First-principles data

cubic GaMo4Se8(100) surface, outermost layer 4 Se, subsurface 2 Mo by r²SCAN -> tensile surface stress averaged over directions 1.0 N/m
EuC2 [I4/mmm], (101) surface, ending in half a plane of Eu over C by r²SCAN -> tensile surface stress averaged over directions -0.7 N/m
Ba2ZnO2F2 [I4/mmm], (001) surface, ending in F over Ba by r²SCAN -> tensile surface stress averaged over directions 0.8 N/m
manganese niobium selenide (Mn2NbSe6) [C2/m], (40-1) surface, outermost layer Se (out of MnSe), subsurface Mn (out of MnSe) and Se by r2SCAN+rVV10 -> tensile surface stress averaged over directions 0.4 N/m